DFT results

crystal  symmetry  system  theory  remark  result  measured
RuNiAl2  P4/mmm  +1.6% uniaxial strain along [001]  RPBE  -  N(E) within ~0.2 eV of EF 0.368 states/eV per atom; ⟨vF⟩ 5.099 10⁵ m/s; total energy per atom referenced to zero strain 2.508 meV/atom; uniaxial stress (+ tensile, − compressive) 3.611 GPa  -
NiAgCu  P3m1, No. 156  -  PW91  -  N(E) within ~0.2 eV of EF 0.613 states/eV per atom  -
ordered Ta1.5Nb1.5Sn  Pmm2, No. 25  [100] axis strained uniaxially by -1%  LDA  -  N(E) within ~0.2 eV of EF 1.135 states/eV per atom  -
PtCoB2  Pmn21, No. 31  -  RPBE  -  N(E) within ~0.2 eV of EF 0.401 states/eV per atom  -
Y3Ti3Al2C2  P4mm  +4.5% biaxial strain in the (100) plane  r²SCAN  -  N(E) within ~0.2 eV of EF 0.790 states/eV per atom  -
ScNbGa2Sb2  Amm2, No. 38  biaxial ε∥ = +1.6%, (001) plane  PBEsol  -  N(E) within ~0.2 eV of EF 0.378 states/eV per atom; total energy per atom referenced to zero strain 5.553 meV/atom; average in-plane stress (tensile positive) 2.967 GPa  -
CuGaO2  P4mm, No. 99  -  PBEsol  -  N(E) within ~0.2 eV of EF 0.350 states/eV per atom; ⟨vF⟩ 5.242 10⁵ m/s  -
ordered NbAs0.5P0.5  Imm2, No. 44  -  optB88-vdW  doubtful  N(E) within ~0.2 eV of EF 0.198 states/eV per atom  -
Ruddlesden-Popper La2CoO4  I4/mmm, No. 139  [100] axis strained uniaxially by +2%  PBE  -  N(E) within ~0.2 eV of EF 0.423 states/eV per atom; spin polarization P close to the Fermi level -66.20 %; max. atomic spin moment ms 1.786 Bohr magnetons  unstrained La2CoO4 (Cmce): ordered moment 2.9 μB (for Co)
Nb2Ta3Ru3  R-3m, No. 166  -  PW91  -  N(E) within ~0.2 eV of EF 0.976 states/eV per atom  -
Rh3Si2  P-3m1, No. 164  biaxial ε∥ = -1.5%, (10-10) plane  PBEsol  -  N(E) within ~0.2 eV of EF 0.235 states/eV per atom; total energy per atom referenced to zero strain 6.608 meV/atom; average in-plane stress (tensile positive) -5.040 GPa  -
SrAl2Ga2  P-3m1, No. 164  -  PW91  -  N(E) within ~0.2 eV of EF 0.445 states/eV per atom  -
Ti3CoPd2Ge3  Amm2, No. 38  [001] axis strained uniaxially by +2%  PBEsol  -  N(E) within ~0.2 eV of EF 0.767 states/eV per atom  -
TaGe  F-43m, No. 216  -  PBEsol  -  N(E) within ~0.2 eV of EF 0.818 states/eV per atom; ⟨vF⟩ 3.828 10⁵ m/s  -
PdCo3  P4/mmm, No. 123  -  PBEsol  -  N(E) within ~0.2 eV of EF 1.116 states/eV per atom; ⟨vF⟩ 3.091 10⁵ m/s; spin polarization P close to the Fermi level -71.06 %; max. atomic spin moment ms 1.843 Bohr magnetons; Drude plasma energy ħω_p averaged over directions 6.636 eV; ab-plane unscreened plasma frequency 6.899 eV  -
Mn2FeGe  Ama2, No. 40  -4.5% [001] uniaxial strain, lateral dimensions fixed  PBE  -  N(E) within ~0.2 eV of EF 0.752 states/eV per atom; spin polarization P close to the Fermi level 6.58 %; max. atomic spin moment ms 1.674 Bohr magnetons; uniaxial stress (+ tensile, − compressive) -17.98 GPa  -